First-principles data

Ni7PdSi8 (space group P-1, triclinic), single iron impurity atom; DFT-PBEsol; Pd-site substitutional solution enthalpy of Fe -1.15 eV; solution energy of Fe on the Pd site at saturation 0.15 eV; relaxation volume of Fe on the Pd site -6.5 Å³